Q: What does r²SCAN give for tetragonal PdPtGa$_4$ (No. 123)?
A: The width of hyperbolic range is 0.00 eV and the mean interband ε2 from 800 to 2500 nm is 18.

Q: What does r²SCAN give for tetragonal La$_2$Rh$_4$Sn$_3$Ge (No. 115)?
A: The width of hyperbolic range is 0.00 eV and the mean interband ε2 from 800 to 2500 nm is 38.

Q: What does r²SCAN give for tetragonal Sc$_5$GaAl$_4$ (No. 123)?
A: The width of hyperbolic range is 0.00 eV and the mean interband ε2 from 800 to 2500 nm is 22.

Task: estimate the r²SCAN result for triclinic ZnGa$_5$Al$_2$ (No. 2).
Answer: width of hyperbolic range 0.00 eV and mean interband ε2 from 800 to 2500 nm 99